- ordered Ga<sub>0.5</sub>Al<sub>0.5</sub>P<sub>0.5</sub>Sb<sub>0.5</sub> (P3m1, #156): SevenNet-0 (machine-learned potential) min. optical phonon freq. at Γ (imag. as negative) 70.41 cm⁻¹
- Pb2HfNbO6 (P4/mmm): MACE-MPA-0 (machine-learned potential) min. optical phonon freq. at Γ (imag. as negative) -84.51 cm⁻¹
- HgCdSb (F-43m, #216): DFT (LDA) min. optical phonon freq. at Γ (imag. as negative) 80.67 cm⁻¹
- GeSc<sub>2</sub>Se<sub>2</sub>Te<sub>2</sub> (Imm2, #44): PET-OMAD-S (machine-learned potential) min. optical phonon freq. at Γ (imag. as negative) -69.75 cm⁻¹
- Ba<sub>3</sub>Ti<sub>2</sub>SnO<sub>9</sub> (Pmm2, #25): SevenNet-0 (machine-learned potential) min. optical phonon freq. at Γ (imag. as negative) -191.3 cm⁻¹
- WSeTe, sheet, +4.8% biaxial strain in its plane: DFT (PBEsol) min. optical phonon freq. at Γ (imag. as negative) 136.4 cm⁻¹
- B2 RuAl, +2.4% (001) biaxial strain: DFT (PBEsol) min. optical phonon freq. at Γ (imag. as negative) 299.9 cm⁻¹
- ordered NaTa<sub>0.5</sub>Nb<sub>0.5</sub>O<sub>3</sub> (R3, #146): DFT (PBEsol) min. optical phonon freq. at Γ (imag. as negative) 135.3 cm⁻¹
- Fe<sub>2</sub>GaSi (P-6m2, #187): MACE-MPA-0 (machine-learned potential) min. optical phonon freq. at Γ (imag. as negative) 81.68 cm⁻¹
- wurtzite CdS (P6<sub>3</sub>mc, #186), -0.8% (0001) biaxial strain: DFT (PBE) min. optical phonon freq. at Γ (imag. as negative) 44.57 cm⁻¹
- WPtSi (Pnma, #62): PET-OMAD-S (machine-learned potential) min. optical phonon freq. at Γ (imag. as negative) 75.62 cm⁻¹
- Ru<sub>7</sub>Ir<sub>3</sub> (P-6m2, #187): SevenNet-0 (machine-learned potential) min. optical phonon freq. at Γ (imag. as negative) 23.33 cm⁻¹
- GaAs, -2.4% (001) biaxial strain: PBE+D2 min. optical phonon freq. at Γ (imag. as negative) 278.4 cm⁻¹
- K<sub>3</sub>LaBr<sub>6</sub> (Fm-3m, #225): DFT (PBEsol) min. optical phonon freq. at Γ (imag. as negative) -55.55 cm⁻¹
- ordered GaP<sub>0.25</sub>As<sub>0.25</sub>Sb<sub>0.5</sub> (Cm, #8): DFT (PBE) min. optical phonon freq. at Γ (imag. as negative) 46.18 cm⁻¹
- CaF2 (Fm-3m), -2% biaxial strain in the (001) plane: DFT (PBEsol) min. optical phonon freq. at Γ (imag. as negative) 272.5 cm⁻¹, one-third of the trace of the high-frequency dielectric tensor 2.333 [lab value: unstrained CaF2 (Fm-3m): electronic permittivity = 2.04]
- LiRuZn<sub>2</sub> (Fm-3m, #225): PET-OMAD-S (machine-learned potential) min. optical phonon freq. at Γ (imag. as negative) 176.4 cm⁻¹
- AlN (P63/mmc): DFT (LDA) min. optical phonon freq. at Γ (imag. as negative) -50.26 cm⁻¹
- Ag2ClF (P4/mmm): SevenNet-l3i5 (machine-learned potential) min. optical phonon freq. at Γ (imag. as negative) -52.76 cm⁻¹
- Pb2TiSnO6 (I4/m): MACE-MPA-0 (machine-learned potential) min. optical phonon freq. at Γ (imag. as negative) -67.76 cm⁻¹
- In<sub>2</sub>GaAs<sub>3</sub> (Imm2, #44), at the lattice parameters of In<sub>2</sub>GaP<sub>3</sub>: DFT (r2SCAN) min. optical phonon freq. at Γ (imag. as negative) 44.29 cm⁻¹
- ordered Hf<sub>0.25</sub>Zr<sub>0.75</sub>S<sub>2</sub> (P-4m2, #115): DFT (PBE) min. optical phonon freq. at Γ (imag. as negative) -69.75 cm⁻¹
- ZrPI (P3m1, #156): DFT (LDA) min. optical phonon freq. at Γ (imag. as negative) 98.86 cm⁻¹
- NbMoCo<sub>4</sub> (F-43m, #216): SevenNet-0 (machine-learned potential) min. optical phonon freq. at Γ (imag. as negative) 74.05 cm⁻¹